Within r²SCAN, Y4Co3Al16 (space group P4/mmm) is found to have an average QTAIM charge of Y of 1.37 e, an average QTAIM charge of Co of -3.58 e and an average QTAIM charge of Al of 0.33 e.